Simulation summary

| compound | system | method | remark | result |
|---|---|---|---|---|
| bare Ru(0001) | reaction Ru(tmm)(CO)3 → Ru(tmm)(CO)2* + CO* (Ru(tmm)(CO)3 = tricarbonyl(trimethylenemethane)ruthenium) at a full inhibitor layer of benzenethiol (bound by PhSH → C6H5S* + ½ H2; 1.9 per nm²), 1.57 nm² cell, gas at 10 Pa | transition-state theory on r2SCAN+rVV10 | not checked against measurements; from a constrained structure, not a true saddle; the inhibitors move aside, over an unknown barrier; the product can fall back, so it assumes a further step that takes 1 s; the top may be a constrained point on the way into the layer; with estimated vibrations | log10 of the net rate per site in s⁻¹, ignoring competing reactions (150 °C) -3.3; log10 of the net rate per site in s⁻¹, ignoring competing reactions (250 °C) -5.4; log10 of the net rate per site in s⁻¹, ignoring competing reactions (350 °C) -6.8 |
| clean (110) facet of W | reaction [C4H9S]* + AlMe2(OiPr) → Me* + [C4H9S]AlMe(OiPr) (AlMe2(OiPr) = isopropoxodimethylaluminium) at a full inhibitor layer of butanethiol (bound by BuSH → C4H9S* + ½ H2; 6.1 per nm²), less one molecule per cell,, cell footprint 1.48 nm², gas pressure set to 10 Pa | transition-state theory on optB88-vdW//r2SCAN+rVV10 | not checked against measurements; from a constrained structure, not a true saddle; the reference layer relaxed to a lower form; with estimated vibrations | log10 of the net rate per site in s⁻¹, ignoring competing reactions (150 °C) -15.9; log10 of the net rate per site in s⁻¹, ignoring competing reactions (250 °C) -11.9; log10 of the net rate per site in s⁻¹, ignoring competing reactions (350 °C) -9.2 |
| beta-Si3N4 (0001) with 6.0 OH and 6.0 NH groups per nm² | reaction Mo(PhEt)2 → Mo(PhEt)* + PhEt (Mo(PhEt)2 = bis(ethylbenzene)molybdenum), cell footprint 1.50 nm², gas pressure set to 10 Pa | transition-state theory on ωB97M-V//r2SCAN+rVV10 | r2SCAN+rVV10 missed its lab check on sticking probabilities; a higher saddle may lie on the way; a lower path may exist; an upper limit; the final products' energy is unknown; the product isn't quite the equation's; the slab has a lower form; with estimated vibrations | log10 of the net rate per site in s⁻¹, ignoring competing reactions (150 °C) -18.9; log10 of the net rate per site in s⁻¹, ignoring competing reactions (250 °C) -15.6; log10 of the net rate per site in s⁻¹, ignoring competing reactions (350 °C) -13.3; log10 of the net rate per site in s⁻¹, ignoring competing reactions (450 °C) -11.7 |
| amorphous SiO2 surface with an OH density of 4.1 nm⁻² | reaction OH* + Si(nBu)(OH)3 → C4H11O3Si* + H2O (Si(nBu)(OH)3 = butyltrihydroxysilane), cell footprint 1.45 nm², gas pressure set to 10 Pa | transition-state theory on rev-vdW-DF2//r2SCAN+rVV10 | this method missed its lab check on sticking probabilities; a higher saddle may lie on the way; one patch of a glass that a learned potential made; the adsorbed and transition states count from slightly different forms of the surface; the reference surface relaxed to a lower form; the slab has a lower form | log10 of the net rate per site in s⁻¹, ignoring competing reactions (150 °C) -3.7; log10 of the net rate per site in s⁻¹, ignoring competing reactions (250 °C) -3.9; log10 of the net rate per site in s⁻¹, ignoring competing reactions (350 °C) -3.9; log10 of the net rate per site in s⁻¹, ignoring competing reactions (450 °C) -4.0 |
| clean (111) facet of Cu | reaction [C8H17O3P]H* + HfCp(NMe2)3 → [C8H17O3P]Hf(C5H5)(NMe2)2* + HNMe2 (HfCp(NMe2)3 = (cyclopentadienyl)tris(dimethylamido)hafnium) at a full inhibitor layer of octylphosphonic acid (bound by OctPO3H2 → PC8H18O3* + ½ H2; 5.4 per nm²), cell footprint 1.48 nm², gas pressure set to 10 Pa | transition-state theory on r2SCAN+rVV10 | not checked against measurements; from a constrained structure, not a true saddle; the final products' energy is unknown; with estimated vibrations | log10 of the net rate per site in s⁻¹, ignoring competing reactions (150 °C) -122.7; log10 of the net rate per site in s⁻¹, ignoring competing reactions (250 °C) -99.8; log10 of the net rate per site in s⁻¹, ignoring competing reactions (350 °C) -84.1 |
| amorphous HfO2 surface with an OH density of 6.7 nm⁻² | reaction O-[C5H13O2Si]* + Hf(NEtMe)4 → O-Hf(NEtMe)3* + [C5H13O2Si]NEtMe* (Hf(NEtMe)4 = tetrakis(ethylmethylamido)hafnium) at a full inhibitor layer of trimethoxy(propyl)silane (bound by Si(nPr)(OMe)3 + H* → SiC5H13O2* + CH4O; 2.5 per nm²), less one molecule per cell,, cell footprint 1.19 nm², gas pressure set to 10 Pa | transition-state theory on ωB97M-V//r2SCAN+rVV10 | not checked against measurements; a by-product's leaving isn't counted; an unconfirmed saddle; crowded by its periodic images; one patch of a glass that a learned potential made; other bonds change too; the product can fall back, so it assumes a further step that takes 1 s; with estimated vibrations | log10 of the net rate per site in s⁻¹, ignoring competing reactions (150 °C) -15.2; log10 of the net rate per site in s⁻¹, ignoring competing reactions (250 °C) -15.8; log10 of the net rate per site in s⁻¹, ignoring competing reactions (350 °C) -16.2 |
| clean (0001) facet of Co | reaction [C4H10O3P]* + Ru(tmm)(CO)3 → [C4H10O3P]Ru(tmm)(CO)2* + CO (Ru(tmm)(CO)3 = tricarbonyl(trimethylenemethane)ruthenium) at a full inhibitor layer of butylphosphonic acid (bound by BuPO3H2 → PC4H10O3* + ½ H2; 5.4 per nm²), cell footprint 1.47 nm², gas pressure set to 10 Pa | transition-state theory on r2SCAN+rVV10 | not checked against measurements; a structure isn't fully relaxed; from a constrained structure, not a true saddle; the final products' energy is unknown; with estimated vibrations | log10 of the net rate per site in s⁻¹, ignoring competing reactions (150 °C) -74.7; log10 of the net rate per site in s⁻¹, ignoring competing reactions (250 °C) -60.6; log10 of the net rate per site in s⁻¹, ignoring competing reactions (350 °C) -51.1 |
| amorphous RuO2 film on Ru(0001) bearing 3.8 OH/nm² (model of the native oxide on Ru) | reaction RuCp2 → C10H9Ru* + H* (by C-H scission; RuCp2 = bis(cyclopentadienyl)ruthenium), cell footprint 1.57 nm², gas pressure set to 10 Pa | transition-state theory on rev-vdW-DF2//r2SCAN+rVV10 | this method missed its lab check on sticking probabilities; a higher saddle may lie on the way; a lower path may exist; its electronic state is in doubt; one patch of a glass that a learned potential made; the product can fall back, so it assumes a further step that takes 1 s; with estimated vibrations | log10 of the net rate per site in s⁻¹, ignoring competing reactions (150 °C) -13.0; log10 of the net rate per site in s⁻¹, ignoring competing reactions (250 °C) -13.0; log10 of the net rate per site in s⁻¹, ignoring competing reactions (350 °C) -13.2; log10 of the net rate per site in s⁻¹, ignoring competing reactions (450 °C) -13.3 |
| clean (110) facet of Mo | reaction Mo(CO)6 → Mo(CO)5* + CO* at a full inhibitor layer of butyltrihydroxysilane (bound by Si(nBu)(OH)3 → SiC4H11O3* + ½ H2; 5.2 per nm²), cell footprint 1.54 nm², gas pressure set to 10 Pa | transition-state theory on optB88-vdW//r2SCAN+rVV10 | not checked against measurements; an inhibitor lifts off the surface, over an unknown barrier; from a constrained structure, not a true saddle; includes a rearrangement of the surface; other bonds change too; the final products' energy is unknown; the inhibitors move aside, over an unknown barrier; the reference layer relaxed to a lower form; with estimated vibrations | log10 of the net rate per site in s⁻¹, ignoring competing reactions (150 °C) -81.3; log10 of the net rate per site in s⁻¹, ignoring competing reactions (250 °C) -66.5; log10 of the net rate per site in s⁻¹, ignoring competing reactions (350 °C) -56.4 |
| a-Al2O3 (7.2 OH/nm²) bearing O-Co(CO)2* formed by O-H* + CpCo(CO)2 → O-Co(CO)2* + CpH | reaction Co(CO)2* + H2 → CoH(CO)2* + H* (with that H on an atom that held the fragment), cell footprint 1.11 nm², gas pressure set to 10 Pa | transition-state theory on r2SCAN+rVV10 | not checked against measurements; one patch of a glass that a learned potential made; the product can fall back, so it assumes a further step that takes 1 s; the slab has a lower form; with estimated vibrations | log10 of the net rate per site in s⁻¹, ignoring competing reactions (150 °C) -16.3; log10 of the net rate per site in s⁻¹, ignoring competing reactions (250 °C) -15.4; log10 of the net rate per site in s⁻¹, ignoring competing reactions (350 °C) -14.9; log10 of the net rate per site in s⁻¹, ignoring competing reactions (450 °C) -14.4 |
| clean (111) facet of Rh | reaction MoO2Cl2 → MoO2Cl* + Cl* at a full inhibitor layer of butanethiol (bound by BuSH → C4H9S* + ½ H2; 7.0 per nm²), cell footprint 0.99 nm², gas pressure set to 10 Pa | transition-state theory on rev-vdW-DF2//r2SCAN+rVV10 | not checked against measurements; a product has no bond to the surface, and might desorb; an inhibitor lifts off the surface, over an unknown barrier; an unconfirmed saddle; includes a rearrangement of the surface; its electronic state is in doubt; r2SCAN+rVV10's magnetism here may be an artefact; the inhibitors move aside, over an unknown barrier; the product can fall back, so it assumes a further step that takes 1 s; with estimated vibrations | log10 of the net rate per site in s⁻¹, ignoring competing reactions (250 °C) -14.7; log10 of the net rate per site in s⁻¹, ignoring competing reactions (400 °C) -14.3; log10 of the net rate per site in s⁻¹, ignoring competing reactions (550 °C) -14.1 |
| (2×1)-reconstructed Si(100) with each dimer capped by one NH2 and one H (NH2 groups all on the same side of the row) | reaction Si-H* + Hf(MeCp)2Me(OMe) → Si-Hf(MeCp)2(OMe)* + CH4 (Hf(MeCp)2Me(OMe) = methoxo(methyl)bis(methylcyclopentadienyl)hafnium), cell footprint 1.18 nm², gas pressure set to 10 Pa | transition-state theory on HSE06-D3(BJ)//r2SCAN+rVV10 | r2SCAN+rVV10 missed its lab check on sticking probabilities; crowded by its periodic images; with estimated vibrations | log10 of the net rate per site in s⁻¹, ignoring competing reactions (150 °C) -10.6; log10 of the net rate per site in s⁻¹, ignoring competing reactions (250 °C) -9.4; log10 of the net rate per site in s⁻¹, ignoring competing reactions (350 °C) -8.5; log10 of the net rate per site in s⁻¹, ignoring competing reactions (450 °C) -7.9 |
| amorphous Ta2O5 surface with an OH density of 4.7 nm⁻² | reaction O-[C3H9Si]* + MoCl5 → O-MoCl4* + [C3H9Si]Cl at a full inhibitor layer of (dimethylamino)trimethylsilane (bound by SiMe3(NMe2) + H* → SiC3H9* + C2H7N; 3.9 per nm²), cell footprint 1.27 nm², gas pressure set to 10 Pa | transition-state theory on HSE06-D3(BJ)//r2SCAN+rVV10 | not checked against measurements; a higher saddle may lie on the way; an unconfirmed saddle; one patch of a glass that a learned potential made; other bonds change too; the slab has a lower form; with estimated vibrations | log10 of the net rate per site in s⁻¹, ignoring competing reactions (550 °C) -13.8 |
| Cl-terminated Si0.5Ge0.5(100)-(2×1) (one Cl per dimer atom) | reaction SiCl4 → SiCl3* + Cl* (opening one of the surface's Si-Ge bonds), cell footprint 1.22 nm², gas pressure set to 10 Pa | transition-state theory on optB88-vdW//r2SCAN+rVV10 | r2SCAN+rVV10 missed its lab check on sticking probabilities; one random arrangement of the alloy; the product can fall back, so it assumes a further step that takes 1 s | log10 of the net rate per site in s⁻¹, ignoring competing reactions (150 °C) -29.1; log10 of the net rate per site in s⁻¹, ignoring competing reactions (250 °C) -24.3; log10 of the net rate per site in s⁻¹, ignoring competing reactions (350 °C) -22.4; log10 of the net rate per site in s⁻¹, ignoring competing reactions (450 °C) -21.1 |
| bare TiN(100) | reaction [C6H5O]* + MoCl5 → Cl* + [C6H5O]MoCl4 at a full inhibitor layer of phenol (bound by phenol → C6H5O* + ½ H2; 5.6 per nm²), 1.78 nm² cell, gas at 10 Pa | transition-state theory on r2SCAN+rVV10 | not checked against measurements; from a constrained structure, not a true saddle; its electronic state is in doubt; the adsorbed precursor is ionized, so this holds only at about one per cell; the final products' energy is unknown; with estimated vibrations | log10 of the net rate per site in s⁻¹, ignoring competing reactions (250 °C) -50.7; log10 of the net rate per site in s⁻¹, ignoring competing reactions (400 °C) -39.9; log10 of the net rate per site in s⁻¹, ignoring competing reactions (550 °C) -33.0 |
| amorphous Si2N2O surface terminated with 1.7 NH2, 3.4 OH and 3.4 NH groups per nm² | reaction N-H* + Hf(NMe2)4 → N-Hf(NMe2)3* + HNMe2 (Hf(NMe2)4 = tetrakis(dimethylamido)hafnium) at a full inhibitor layer of (dimethylamino)trimethylsilane (bound by SiMe3(NMe2) + H* → SiC3H9* + C2H7N; 2.5 per nm²), less one molecule per cell,, cell footprint 1.18 nm², gas pressure set to 10 Pa | transition-state theory on r2SCAN+rVV10 | not checked against measurements; its edge-sharing tetrahedra may be unusually reactive; one patch of a glass that a learned potential made; the slab has a lower form; with estimated vibrations | log10 of the net rate per site in s⁻¹, ignoring competing reactions (150 °C) -16.6; log10 of the net rate per site in s⁻¹, ignoring competing reactions (250 °C) -15.2; log10 of the net rate per site in s⁻¹, ignoring competing reactions (350 °C) -14.2 |